Within DFT-r2SCAN, NiCu7 (space group Fm-3m) is found to have a volume of 11 Å3/atom.
triclinic Ga6SbIO14F2 (space group P1) was studied in optB86b-vdW, where its volume equals 11 Å3/atom.
Within DFT-r2SCAN, Ca2Sn3GeP4 (space group R-3m) is found to have a volume of 24 Å3/atom.
Within DFT-r2SCAN, trigonal Li3Ca2PN4 (space group P-3m1) is found to have a volume of 11 Å3/atom.